r2SCAN run on Y2Cu4GaGe3 (P-4m2) finished: worst-axis ρ0λ = 19.8 ×10⁻¹⁶ Ω m²
r2SCAN run on CaPd2Si3 (C2/m) finished: worst-axis ρ0λ = 49.0 ×10⁻¹⁶ Ω m²
r2SCAN run on La6RhAu3 (P21/c) finished: worst-axis ρ0λ = 45.8 ×10⁻¹⁶ Ω m²
r2SCAN run on YbOsO3 (Cmcm) finished: worst-axis ρ0λ = 395 ×10⁻¹⁶ Ω m², degree of transport spin polarisation = 8 %
r2SCAN run on Nb2Zn3Al3 (Pmmm) finished: worst-axis ρ0λ = 17.6 ×10⁻¹⁶ Ω m²
r2SCAN run on Sr2Au3Ga (Fmmm) finished: worst-axis ρ0λ = 25.8 ×10⁻¹⁶ Ω m²
r2SCAN run on CaPdZnAl (R3m) finished: worst-axis ρ0λ = 27.0 ×10⁻¹⁶ Ω m²
r2SCAN run on Ta4NbCr (P4/mmm) finished: worst-axis ρ0λ = 14.0 ×10⁻¹⁶ Ω m², degree of transport spin polarisation = -6 %
r2SCAN run on La2RhPd3Si4 (P-4m2) finished: worst-axis ρ0λ = 70.5 ×10⁻¹⁶ Ω m²
r2SCAN run on ZrTi2Ni3PdAs4 (Pm) finished: worst-axis ρ0λ = 114 ×10⁻¹⁶ Ω m²
r2SCAN run on Sr2PdIn8 (P4/mmm) finished: worst-axis ρ0λ = 21.6 ×10⁻¹⁶ Ω m²
r2SCAN run on La11Pd4Al9 (Cmmm) finished: worst-axis ρ0λ = 80.2 ×10⁻¹⁶ Ω m²